Simulation summary

When the gas-phase formation of RhBr(CO)4 and H2 from RhH(CO)4 and HBr by protonolysis is calculated with ωB97X-D3(BJ), the entropy of reaction at 298 K and 1 bar is -24.3 J/(mol K) and the ΔZPVE from reactants to products is -8.6 kJ mol⁻¹. We ran ωB97X-D3(BJ) on the gas-phase protolysis TaH3Cp2 + HBr → TaH3CpBr + CpH and found that its entropy of reaction at 298 K and 1 bar is 55.1 J/(mol K) and its ΔZPVE from reactants to products is 4.0 kJ mol⁻¹. We ran ωB97X-D3(BJ) on the gas-phase ligand exchange TiCpCl3 + AlH3 → TiHCl3 + AlH2Cp and found that its entropy of reaction at 298 K and 1 bar is 28.4 J/(mol K) and its ΔZPVE from reactants to products is -0.5 kJ mol⁻¹. When the gas-phase silylation Ti(CH3CH(CH3)O)4 + Si2H6 → Ti(CH3CH(CH3)O)3(SiH3) + SiH3OCH(CH3)2 is calculated with ωB97X-D3(BJ), the entropy of reaction at 298 K and 1 bar is 33.4 J/(mol K) and the ΔZPVE from reactants to products is 1.9 kJ mol⁻¹.